Calculated properties

compound & system & method & remark & mean length of the stretching bonds [Å] \\
\hline
amorphous SiO2 with 4.1 OH/nm² & band of the O-H stretch of hydrogen-bonded OH bonded to Si (the higher in wavenumber of 2 such; 2 modes per cell) at the reacting site before the step O-H* + (O)2Hf(C5H5)(NMe2)* → (O)3Hf(C5H5)* + HNMe2 (earlier: HfCp(NMe2)3 binds at O-H and loses NMe2 as HNMe2, then the grafted group loses NMe2 as HNMe2 to another O-H), 1.5 nm² cell & rev-vdW-DF2 & one small patch, and a learned potential made the glass & 0.984 \\